First-principles data

When the reaction O(surface) + F2(g) → 2 F(surface) + 1/2 O2(g) on restructured pre-fluorinated w-ZnO(10-10) carrying F, after O-to-F exchange of 1.5 O nm⁻² at 2 F per O removed (1.34 nm^2 surface supercell) is calculated with HSE06//r2SCAN+rVV10 (remark: not checked against measurements; a rebuilt layer, which a real surface needn't reach), the mean reaction energy (from zero up to this coverage) is -3.48 eV.
When an O atom (neighbours Ga at 1.86 Å (which has 4 O), Ga at 1.86 Å (4 O), Ga at 1.93 Å (4 O)) in amorphous Ga<sub>2</sub>O<sub>3</sub> (sample 6, generated by quenching, no defect introduced) is calculated with r2SCAN ΔSCF (remark: not checked against measurements; a learned potential made the glass), the core-level O 1s binding-energy shift (relative to its element's mean in the defect-free film) is 0.63 eV.